added Ti atom in a-Ta4N5, inserted into the largest voids, then relaxed, average over sites
functional: PBEsol on r2SCAN geometries
remark: not checked against measurements; a learned potential made the glass
solution energy (against bulk Ti): -2.06 eV

molybdenum silicide MoSi2 [I4/mmm], Mo-site Cu, rich conditions defined by equilibrium with the elemental solids or by vacancy formation energies falling to zero, other intermetallic or compound phases disregarded
functional: r2SCAN
remark: not checked against measurements; may not be converged with the cell's size
solution energy (Mo-rich, Cu from bulk Cu): 3.47 eV
solution energy (Si-rich, Cu from bulk Cu): 2.06 eV

interstitial Al in phosphosilicate glass, one P to every eight Si, defect charge +3, EF at mid-gap, mean over cells (lowest-energy site in each)
functional: r2SCAN+rVV10 on r2SCAN geometries
remark: not checked against measurements; the glass is a bond-switching model
solution energy (against bulk Al): 2.40 eV
solution energy (against a free Al atom): -1.34 eV

TiAl3 [I4/mmm], Ni on Ti's site
functional: r2SCAN
remark: not checked against measurements
solution energy (against bulk Ni and bulk Ti): 1.41 eV

organosilicate glass (SiCOH) with two methyl groups to three Si (modelled as Si27C18O45H54), one Ne atom, at one cell's lowest site, centred 2.87 Å from the nearest atom of the undisturbed glass, closest contact Ne to H 2.90 Å
functional: r2SCAN+rVV10
remark: not checked against measurements; the glass is a bond-switching model
solution energy (from the free gas, negative if bound): -0.15 eV
zero-point correction to the solution energy: 0.01 eV

amorphous ZrO2, one H2O molecule, at one cell's lowest site, centred 1.54 Å from the nearest atom of the undisturbed glass, closest contact H to O 1.49 Å
functional: r2SCAN+rVV10
remark: not checked against measurements; a learned potential made the glass; bonds of the glass change; for the intact gas, which may also react with the glass
solution energy (from the free gas, negative if bound): -0.83 eV
zero-point correction to the solution energy: 0.11 eV

Ru-Al compound RuAl [Pm-3m], Ru-site Mg, rich conditions defined by equilibrium with the elemental solids or by vacancy formation energies falling to zero, other intermetallic or compound phases disregarded
functional: r2SCAN
remark: not checked against measurements
solution energy (Ru-rich, Mg from bulk Mg): 0.73 eV
solution energy (Al-rich, Mg from bulk Mg): -0.70 eV

Ti [P63/mmc], substitutional W
functional: optB86b-vdW on r2SCAN geometries
remark: not checked against measurements
solution energy (against bulk W): 0.69 eV

iridium silicide IrSi [Pnma], interstitial O atom, minimum-energy position, for H2O decomposing to dissolved O and free H2
functional: r2SCAN+rVV10 on rescaled r2SCAN geometries
remark: not checked against measurements
solution energy (without zero-point energy): 2.53 eV
solution energy (with zero-point energy from r2SCAN): 2.32 eV

tantalum nitride TaN [P-6m2], N-site Ag
functional: PBEsol on r2SCAN geometries
remark: not checked against measurements; may not be converged with the cell's size
solution energy (against bulk Ag and N2): 12.40 eV

bridged organosilica glass (SiCOH) with 25% CH2 and 75% O bridges (simulated as Si32C16O48H32), one NO molecule, most stable site in a single supercell, center 2.59 Å from the nearest unperturbed host atom, shortest guest–host distance d(O–H) = 2.57 Å
functional: r2SCAN on r2SCAN+rVV10 geometries
remark: not checked against measurements; the glass is a bond-switching model; the search can miss sites where the gas takes an electron or reacts; a lower site may be missing
solution energy (from the free gas, negative if bound): -0.12 eV

an extra Ir atom in amorphous HfSiO4, charge +2, Fermi level at mid-gap, mean over cells' lowest sites
functional: HSE06 on r2SCAN geometries
remark: not checked against measurements; a learned potential made the glass
solution energy (against a free Ir atom): -2.84 eV

Al-Sc compound Al3Sc [Pm-3m], Sc-site Ru
functional: PBEsol on r2SCAN geometries
remark: not checked against measurements
solution energy (against bulk Ru and bulk Sc): 1.68 eV

one excess Ni atom in hydrogenated a-SiCN at 39 at.% H, defect charge +3, EF at mid-gap, mean over cells (lowest-energy site in each)
functional: r2SCAN+rVV10 on r2SCAN geometries
remark: not checked against measurements; the glass is a bond-switching model; charge or spin leaves the guest in some cells; the glass settled further in some cells
solution energy (against bulk Ni): 7.08 eV
solution energy (against a free Ni atom): 2.24 eV

tantalum silicide TaSi2 [P6222], Si-site Ni, rich conditions defined by equilibrium with the elemental solids or by vacancy formation energies falling to zero, other intermetallic or compound phases disregarded
functional: RPBE on r2SCAN geometries
remark: not checked against measurements
solution energy (Ta-rich, Ni from bulk Ni): -0.35 eV
solution energy (Si-rich, Ni from bulk Ni): 0.31 eV

nickel silicide Ni2Si [Pnma], F bound to the Si vacancy, F neighboring 10 Ni, incl. Si vacancy formation, μ_F from F2(g), μ_Si from pure Si
functional: r2SCAN
remark: not checked against measurements
solution energy (without zero-point energy): 1.05 eV
solution energy (with zero-point energy): 1.04 eV